Relaxed structures from a DFT study of CH3CH2CH adsorbed on Al-terminated Ni2Al3(10-11)

They can include metastable forms and reference structures, such as a clean host or a free molecule. Learned potentials proposed many of the starting structures, and made any amorphous part.

A slab (Al60C3H6Ni30), relaxed in rev-vdW-DF2 with the first 50 atoms held:
99
Lattice="11.7163 0 0 -5.5533 10.3166 0 0 0 27.5" pbc="T T F"
Al 5.361 1.13 6
Al 1.908 3.193 6
Al -1.546 5.256 6
Al 6.716 7.32 6
Al 3.262 9.383 6
Al 2.685 0.572 6.108
Al 8.154 1.882 6.054
Al -0.769 2.635 6.108
Al 4.7 3.946 6.054
Al 7.493 4.698 6.108
Al 1.246 6.009 6.054
Al 4.039 6.762 6.108
Al -2.208 8.072 6.054
Al 0.585 8.825 6.108
Al 6.055 10.136 6.054
Ni 9.837 0.777 7.418
Ni 6.383 2.841 7.418
Ni 2.929 4.904 7.418
Ni -0.524 6.967 7.418
Ni -3.978 9.031 7.418
Ni 7.162 0.221 7.528
Ni 3.708 2.284 7.528
Ni 0.254 4.348 7.528
Ni -3.2 6.411 7.528
Ni 5.063 8.474 7.528
Al 2.598 0.427 8.839
Al -0.856 2.49 8.839
Al 7.407 4.553 8.839
Al 3.953 6.617 8.839
Al 0.499 8.68 8.839
Al 5.391 1.179 8.892
Al 8.184 1.932 8.946
Al 1.937 3.243 8.892
Al 4.73 3.995 8.946
Al -1.517 5.306 8.892
Al 1.276 6.059 8.946
Al 6.746 7.369 8.892
Al -2.178 8.122 8.946
Al 3.292 9.433 8.892
Al 6.085 10.185 8.946
Ni 7.074 0.074 10.257
Ni 3.62 2.138 10.257
Ni 0.166 4.201 10.257
Ni -3.287 6.264 10.257
Ni 4.975 8.328 10.257
Ni 0.945 1.582 10.366
Ni 9.207 3.645 10.366
Ni 5.753 5.708 10.366
Ni 2.299 7.771 10.366
Ni -1.155 9.835 10.366
Al 8.097 1.804 11.624
Al 4.636 3.857 11.629
Al 1.205 5.929 11.646
Al -2.273 7.992 11.649
Al 6.015 10.042 11.641
Al 2.613 0.441 11.726
Al -0.839 2.52 11.691
Al 7.415 4.558 11.681
Al 0.518 8.691 11.72
Al 3.311 9.494 11.739
Al 5.41 1.209 11.767
Al 1.954 3.282 11.766
Al -1.491 5.351 11.768
Al 3.985 6.684 11.777
Al 6.757 7.387 11.851
Ni 5.643 5.511 13.127
Ni 9.885 0.903 13.2
Ni 0.838 1.407 13.185
Ni 6.433 2.9 13.244
Ni 9.091 3.46 13.182
Ni -1.258 9.634 13.21
Ni 2.972 4.971 13.259
Ni -0.483 7.052 13.273
Ni 2.209 7.564 13.262
Ni -3.954 9.101 13.306
Al 7.981 1.567 14.387
Al -0.723 2.718 14.442
Al 4.574 3.701 14.409
Al 7.513 4.773 14.397
Al 1.061 5.706 14.417
Al -2.406 7.777 14.425
Al 3.322 9.351 14.414
Al 5.881 9.927 14.41
Al 2.703 0.596 14.486
Al 5.328 1.113 14.471
Al 1.928 3.151 14.461
Al -1.582 5.238 14.473
Al 0.653 8.899 14.473
Al 4.014 6.658 14.657
Al 6.634 7.291 14.673
C 5.291 6.928 16.175
H 5.559 5.91 16.534
H 4.713 8.844 16.997
C 5.084 7.864 17.357
H -4.576 8.558 17.564
H 4.289 7.473 18.02
C 6.354 8.09 18.182
H 6.757 7.135 18.553
H 6.168 8.743 19.049

A slab (Al60C3H6Ni30), relaxed in rev-vdW-DF2 with the first 50 atoms held:
99
Lattice="11.7163 0 0 -5.5533 10.3166 0 0 0 27.5" pbc="T T F"
Al 5.361 1.13 6
Al 1.908 3.193 6
Al -1.546 5.256 6
Al 6.716 7.32 6
Al 3.262 9.383 6
Al 2.685 0.572 6.108
Al 8.154 1.882 6.054
Al -0.769 2.635 6.108
Al 4.7 3.946 6.054
Al 7.493 4.698 6.108
Al 1.246 6.009 6.054
Al 4.039 6.762 6.108
Al -2.208 8.072 6.054
Al 0.585 8.825 6.108
Al 6.055 10.136 6.054
Ni 9.837 0.777 7.418
Ni 6.383 2.841 7.418
Ni 2.929 4.904 7.418
Ni -0.524 6.967 7.418
Ni -3.978 9.031 7.418
Ni 7.162 0.221 7.528
Ni 3.708 2.284 7.528
Ni 0.254 4.348 7.528
Ni -3.2 6.411 7.528
Ni 5.063 8.474 7.528
Al 2.598 0.427 8.839
Al -0.856 2.49 8.839
Al 7.407 4.553 8.839
Al 3.953 6.617 8.839
Al 0.499 8.68 8.839
Al 5.391 1.179 8.892
Al 8.184 1.932 8.946
Al 1.937 3.243 8.892
Al 4.73 3.995 8.946
Al -1.517 5.306 8.892
Al 1.276 6.059 8.946
Al 6.746 7.369 8.892
Al -2.178 8.122 8.946
Al 3.292 9.433 8.892
Al 6.085 10.185 8.946
Ni 7.074 0.074 10.257
Ni 3.62 2.138 10.257
Ni 0.166 4.201 10.257
Ni -3.287 6.264 10.257
Ni 4.975 8.328 10.257
Ni 0.945 1.582 10.366
Ni 9.207 3.645 10.366
Ni 5.753 5.708 10.366
Ni 2.299 7.771 10.366
Ni -1.155 9.835 10.366
Al 8.118 1.808 11.639
Al 4.67 3.864 11.639
Al -2.265 8.007 11.646
Al 2.611 0.436 11.707
Al 1.988 3.288 11.723
Al 7.426 4.559 11.716
Al 1.188 5.923 11.656
Al 3.986 6.66 11.733
Al 0.499 8.693 11.7
Al 3.3 9.491 11.722
Al 5.988 10.028 11.709
Al 5.42 1.216 11.783
Al -0.828 2.564 11.778
Al -1.51 5.364 11.772
Al 6.784 7.407 11.774
Ni 0.844 1.433 13.113
Ni 9.902 0.835 13.17
Ni 2.975 4.985 13.232
Ni 5.645 5.526 13.213
Ni 2.205 7.591 13.182
Ni -1.269 9.637 13.235
Ni 6.448 2.928 13.292
Ni 9.104 3.432 13.287
Ni -0.481 7.066 13.277
Ni -3.968 9.154 13.32
Al 2.717 0.697 14.432
Al 7.997 1.497 14.377
Al 1.796 3.232 14.374
Al 4.499 3.644 14.397
Al 7.589 4.888 14.429
Al -2.465 7.697 14.382
Al 0.708 8.95 14.421
Al 3.448 9.292 14.372
Al 5.348 1.117 14.492
Al -1.439 5.156 14.463
Al 1.129 5.814 14.464
Al 4.012 6.715 14.537
Al 6.533 7.447 14.463
Al -0.816 2.479 14.74
Al 6.026 10.196 14.787
C -0.444 1.215 16.293
H 0.522 1.489 16.764
H 9.234 0.763 16.881
C 10.218 0.961 17.361
H 5.081 9.167 17.704
H 10.064 1.868 17.977
C 4.999 10.101 18.283
H 5.964 10.265 18.787
H 4.229 9.957 19.058

A slab (Al60C3H6Ni30), relaxed in rev-vdW-DF2 with the first 50 atoms held:
99
Lattice="11.7163 0 0 -5.5533 10.3166 0 0 0 27.5" pbc="T T F"
Al 5.361 1.13 6
Al 1.908 3.193 6
Al -1.546 5.256 6
Al 6.716 7.32 6
Al 3.262 9.383 6
Al 2.685 0.572 6.108
Al 8.154 1.882 6.054
Al -0.769 2.635 6.108
Al 4.7 3.946 6.054
Al 7.493 4.698 6.108
Al 1.246 6.009 6.054
Al 4.039 6.762 6.108
Al -2.208 8.072 6.054
Al 0.585 8.825 6.108
Al 6.055 10.136 6.054
Ni 9.837 0.777 7.418
Ni 6.383 2.841 7.418
Ni 2.929 4.904 7.418
Ni -0.524 6.967 7.418
Ni -3.978 9.031 7.418
Ni 7.162 0.221 7.528
Ni 3.708 2.284 7.528
Ni 0.254 4.348 7.528
Ni -3.2 6.411 7.528
Ni 5.063 8.474 7.528
Al 2.598 0.427 8.839
Al -0.856 2.49 8.839
Al 7.407 4.553 8.839
Al 3.953 6.617 8.839
Al 0.499 8.68 8.839
Al 5.391 1.179 8.892
Al 8.184 1.932 8.946
Al 1.937 3.243 8.892
Al 4.73 3.995 8.946
Al -1.517 5.306 8.892
Al 1.276 6.059 8.946
Al 6.746 7.369 8.892
Al -2.178 8.122 8.946
Al 3.292 9.433 8.892
Al 6.085 10.185 8.946
Ni 7.074 0.074 10.257
Ni 3.62 2.138 10.257
Ni 0.166 4.201 10.257
Ni -3.287 6.264 10.257
Ni 4.975 8.328 10.257
Ni 0.945 1.582 10.366
Ni 9.207 3.645 10.366
Ni 5.753 5.708 10.366
Ni 2.299 7.771 10.366
Ni -1.155 9.835 10.366
Al 8.091 1.794 11.629
Al 4.659 3.865 11.646
Al -2.248 7.98 11.64
Al 5.998 10.057 11.624
Al 2.616 0.457 11.692
Al -0.847 2.495 11.682
Al 1.18 5.928 11.65
Al 3.972 6.629 11.719
Al 6.764 7.43 11.74
Al 0.513 8.694 11.726
Al 5.408 1.219 11.766
Al 1.964 3.288 11.768
Al 7.439 4.619 11.774
Al 3.311 9.462 11.767
Al -1.507 5.324 11.852
Ni 9.098 3.446 13.127
Ni 9.886 0.835 13.244
Ni 0.829 1.398 13.181
Ni 2.197 7.572 13.208
Ni -3.93 9.157 13.2
Ni -1.262 9.659 13.187
Ni 6.427 2.91 13.26
Ni 2.971 4.988 13.273
Ni 5.662 5.502 13.256
Ni -0.499 7.037 13.31
Al 2.73 0.655 14.443
Al 8.026 1.636 14.407
Al -0.751 2.702 14.4
Al 4.517 3.646 14.418
Al 1.057 5.721 14.43
Al 6.77 7.29 14.415
Al -2.387 7.856 14.406
Al 5.884 9.823 14.388
Al 5.38 1.09 14.462
Al 1.87 3.177 14.471
Al 4.106 6.833 14.473
Al 0.605 8.852 14.485
Al 3.231 9.364 14.471
Al 7.476 4.605 14.65
Al -1.615 5.22 14.676
C 8.762 4.868 16.17
H 8.998 3.841 16.528
H -3.289 6.84 16.996
C 8.521 5.794 17.353
H 6.368 5.525 17.535
H -2.315 5.788 18.024
C 7.271 5.438 18.163
H 7.322 4.399 18.526
H 7.144 6.099 19.034

A slab (Al60C3H6Ni30), relaxed in rev-vdW-DF2 with the first 50 atoms held:
99
Lattice="11.7163 0 0 -5.5533 10.3166 0 0 0 27.5" pbc="T T F"
Al 5.361 1.13 6
Al 1.908 3.193 6
Al -1.546 5.256 6
Al 6.716 7.32 6
Al 3.262 9.383 6
Al 2.685 0.572 6.108
Al 8.154 1.882 6.054
Al -0.769 2.635 6.108
Al 4.7 3.946 6.054
Al 7.493 4.698 6.108
Al 1.246 6.009 6.054
Al 4.039 6.762 6.108
Al -2.208 8.072 6.054
Al 0.585 8.825 6.108
Al 6.055 10.136 6.054
Ni 9.837 0.777 7.418
Ni 6.383 2.841 7.418
Ni 2.929 4.904 7.418
Ni -0.524 6.967 7.418
Ni -3.978 9.031 7.418
Ni 7.162 0.221 7.528
Ni 3.708 2.284 7.528
Ni 0.254 4.348 7.528
Ni -3.2 6.411 7.528
Ni 5.063 8.474 7.528
Al 2.598 0.427 8.839
Al -0.856 2.49 8.839
Al 7.407 4.553 8.839
Al 3.953 6.617 8.839
Al 0.499 8.68 8.839
Al 5.391 1.179 8.892
Al 8.184 1.932 8.946
Al 1.937 3.243 8.892
Al 4.73 3.995 8.946
Al -1.517 5.306 8.892
Al 1.276 6.059 8.946
Al 6.746 7.369 8.892
Al -2.178 8.122 8.946
Al 3.292 9.433 8.892
Al 6.085 10.185 8.946
Ni 7.074 0.074 10.257
Ni 3.62 2.138 10.257
Ni 0.166 4.201 10.257
Ni -3.287 6.264 10.257
Ni 4.975 8.328 10.257
Ni 0.945 1.582 10.366
Ni 9.207 3.645 10.366
Ni 5.753 5.708 10.366
Ni 2.299 7.771 10.366
Ni -1.155 9.835 10.366
Al 8.124 1.801 11.638
Al 1.188 5.944 11.646
Al 6.019 10.061 11.638
Al 5.442 1.224 11.723
Al -0.837 2.495 11.716
Al 4.642 3.859 11.656
Al 7.439 4.596 11.732
Al 3.952 6.629 11.7
Al 6.754 7.428 11.721
Al -2.274 7.964 11.708
Al 0.511 8.69 11.707
Al 2.627 0.502 11.78
Al 1.944 3.301 11.77
Al -1.479 5.343 11.775
Al 3.321 9.469 11.783
Ni -1.256 9.686 13.113
Ni 6.428 2.921 13.232
Ni 9.099 3.463 13.214
Ni 5.659 5.527 13.183
Ni 2.185 7.574 13.235
Ni -3.914 9.086 13.171
Ni 9.9 0.866 13.291
Ni 0.842 1.367 13.287
Ni 2.974 5.002 13.277
Ni -0.512 7.089 13.32
Al 5.243 1.17 14.374
Al 7.949 1.578 14.396
Al -0.671 2.824 14.429
Al 0.991 5.63 14.381
Al 4.161 6.886 14.42
Al 6.902 7.228 14.372
Al 0.617 8.952 14.431
Al 5.894 9.75 14.372
Al 2.02 3.088 14.46
Al 4.584 3.753 14.466
Al 7.466 4.651 14.536
Al -1.727 5.381 14.464
Al 3.247 9.37 14.493
Al 2.634 0.405 14.745
Al -2.233 8.124 14.784
C -2.542 9.445 16.296
H -1.584 9.74 16.769
H -4.527 8.801 16.883
C -3.604 9.199 17.358
H 1.176 0.917 17.504
H -3.274 8.405 18.055
C 1.581 0.132 18.165
H 2.469 0.551 18.664
H -4.727 10.229 18.937

A slab (Al60C3H6Ni30), relaxed in rev-vdW-DF2 with the first 50 atoms held:
99
Lattice="11.7163 0 0 -5.5533 10.3166 0 0 0 27.5" pbc="T T F"
Al 5.361 1.13 6
Al 1.908 3.193 6
Al -1.546 5.256 6
Al 6.716 7.32 6
Al 3.262 9.383 6
Al 2.685 0.572 6.108
Al 8.154 1.882 6.054
Al -0.769 2.635 6.108
Al 4.7 3.946 6.054
Al 7.493 4.698 6.108
Al 1.246 6.009 6.054
Al 4.039 6.762 6.108
Al -2.208 8.072 6.054
Al 0.585 8.825 6.108
Al 6.055 10.136 6.054
Ni 9.837 0.777 7.418
Ni 6.383 2.841 7.418
Ni 2.929 4.904 7.418
Ni -0.524 6.967 7.418
Ni -3.978 9.031 7.418
Ni 7.162 0.221 7.528
Ni 3.708 2.284 7.528
Ni 0.254 4.348 7.528
Ni -3.2 6.411 7.528
Ni 5.063 8.474 7.528
Al 2.598 0.427 8.839
Al -0.856 2.49 8.839
Al 7.407 4.553 8.839
Al 3.953 6.617 8.839
Al 0.499 8.68 8.839
Al 5.391 1.179 8.892
Al 8.184 1.932 8.946
Al 1.937 3.243 8.892
Al 4.73 3.995 8.946
Al -1.517 5.306 8.892
Al 1.276 6.059 8.946
Al 6.746 7.369 8.892
Al -2.178 8.122 8.946
Al 3.292 9.433 8.892
Al 6.085 10.185 8.946
Ni 7.074 0.074 10.257
Ni 3.62 2.138 10.257
Ni 0.166 4.201 10.257
Ni -3.287 6.264 10.257
Ni 4.975 8.328 10.257
Ni 0.945 1.582 10.366
Ni 9.207 3.645 10.366
Ni 5.753 5.708 10.366
Ni 2.299 7.771 10.366
Ni -1.155 9.835 10.366
Al 8.094 1.811 11.638
Al 4.656 3.871 11.642
Al 2.612 0.43 11.71
Al -0.836 2.537 11.73
Al 1.97 3.282 11.741
Al 7.416 4.579 11.728
Al -1.498 5.369 11.736
Al 1.195 5.917 11.653
Al 6.809 7.421 11.712
Al -2.247 7.996 11.667
Al 0.498 8.697 11.704
Al 3.307 9.489 11.737
Al 5.996 10.04 11.673
Al 5.408 1.22 11.79
Al 3.999 6.675 11.768
Ni 0.852 1.439 13.129
Ni 2.2 7.605 13.134
Ni 9.89 0.848 13.232
Ni 9.09 3.463 13.201
Ni 2.946 4.965 13.232
Ni 6.441 2.93 13.311
Ni 5.63 5.52 13.25
Ni -0.482 7.055 13.26
Ni -3.939 9.116 13.299
Ni -1.274 9.629 13.272
Al 6.308 7.54 14.301
Al 7.995 1.53 14.405
Al 1.782 3.239 14.438
Al 4.48 3.628 14.409
Al -1.391 5.144 14.391
Al 0.701 8.904 14.448
Al 3.454 9.242 14.404
Al 2.719 0.697 14.458
Al 5.359 1.098 14.505
Al -0.801 2.59 14.55
Al 7.57 4.858 14.457
Al 1.146 5.884 14.492
Al -2.442 7.708 14.454
Al 3.906 6.632 14.633
Al 6.015 10.118 14.551
C -3.085 6.15 15.698
H -2.205 5.626 16.19
H 6.978 7.254 16.628
C 7.832 6.618 16.946
H 6.584 4.853 17.209
H -3.26 7.281 17.574
C 7.291 5.469 17.793
H 8.108 4.81 18.129
H 6.76 5.837 18.684
